First-principles data

[PET-MAD-S 1.6 (machine-learned potential)] Mo2As3P [Cm]: energy of mixing from MoP2 and MoAs2 in the C2/m structure = 3.730 meV/atom
[PBEsol] TiNiSi2 [P4/mmm], substitutional scandium impurity at the titanium site, substituted fraction x = 1/8: substitution energy = 0.30 eV
[PBEsol] Tl3AsS3 [R3m]: formation energy = -0.29 eV per atom
[PBEsol] Ag4TiS4 [I-42m]: hole mass (harmonic mean over directions) = 1.220 m_e, shear modulus (Hill average) = 13.67 GPa, Young's modulus (Hill average) = 37.99 GPa, elastic constant C11 = 100.3 GPa, elastic constant C12 = 54.17 GPa
[PBEsol] CeMn2Ge2(1 0 0) slab [I4/mmm], 3.9 Å thick film (remark: doubtful): net magnetic moment = 0.86 μB per atom
[WC] WMoSe4, substitutional antimony impurity at the selenium site (next to 2 Mo and 1 W) in a sheet, substituted fraction x = 1/24: work function = 5.35 eV
[PBE] InGa2N3 [P3m1], substitutional phosphorus impurity at the nitrogen site (site 2 of 6), substituted fraction x = 1/18: lattice constant a = 3.375 Å, lattice constant c = 16.57 Å, mean distance from the doped site to its 4 nearest neighbours = 2.284 Å, change in volume per atom = 3.426 %
[HSE06@PBE] WMo3O12 [Cm], sheet, 2 layers (remark: doubtful): electron affinity = 7.02 eV
[LDA] tungsten digermanide(1 1 0) slab [I4/mmm], 11.7 Å thick film: density of states within about 0.2 eV of the Fermi level = 0.616 states/eV per atom
[revPBE+D3(BJ)] InGaAlN3(1 0 0) slab [P2_1], 4.9 Å thick film: electron affinity = 3.86 eV
[PBE] wurtzite cadmium selenide(10-10) slab [P6_3mc], 7.5 Å thick film: ionization potential = 5.64 eV [observed: CdSe (P63mc): ionisation energy 6.65 eV]
[SCAN] CdAg3 [Pm-3m] (remark: doubtful): density of states within about 0.4 eV of the Fermi level = 0.247 states/eV per atom
[PBE] magnesium germanium nitride(11-20) slab [R-3m], 7.4 Å thick film (remark: doubtful: it includes the strain energy of another functional's geometry): surface energy = 1.98 J/m²
[PBE0] Ti4PdPt3Sn2Si2 [Cmm2]: calculated band gap = 1.87 eV
[PBE] Li2ZrTeO6 [R3], neutral vacancy on the tellurium sublattice, periodic cell with 40 atoms: net spin moment of the cell = 6 μB, largest spin moment on one atom = 0.638 μB
[LDA] Ga4Al2N3P3 [Cm], substitutional carbon impurity at the nitrogen site (site 2 of 3), with 16.7% carbon: density of states within about 0.4 eV of the Fermi level = 0.104 states/eV per atom
[vdW-DF-cx] TiSi3O8 [P2/m]: calculated widest gap near the Fermi level = 1.160 eV, calculated gap between filled and empty levels = 1.160 eV
[PBEsol] monoclinic InGaO3(1 0 0) slab [C2/m], 12.7 Å thick film: surface energy = 0.50 J/m²
[rev-vdW-DF2] CdI2-type platinum diselenide, isolated sheet, 1-layer-thick film: ionization potential = 5.82 eV
[EAM (force field)] D019 trititanium aluminide(0001) slab, 11.5 Å thick film: surface energy = 1.25 J/m²
[r2SCAN] HfSeS [P3m1], Al substituting for Hf (site 1 of 2), 1 in 8 (remark: doubtful): net spin moment of the cell = 0.002 μB, largest spin moment on one atom = 0.000 μB
[vdW-DF-C09] Zr4Mo4S15Br [P3m1] (remark: doubtful): density of states within about 0.4 eV of the Fermi level = 0.260 states/eV per atom
[GW (G0W0 from PBE)] B2AsN [Cm]: calculated band gap = 2.75 eV
[PW91] Pb4SeS3 [Pm-3m]: calculated gap between filled and empty levels = 0.179 eV